{"compound": "monoclinic Al2AsGa2P2Sb", "space_group": "Cm, no. 8", "system": "-1.5% (100) biaxial strain, out-of-plane dimension fixed", "method": "GGA-PBEsol", "mean nearest-neighbor separation [Å]": 2.388, "minimum distance from As to its nearest neighbors [Å]": 2.394, "longest center-to-vertex distance in the As coordination polyhedron [Å]": 2.459}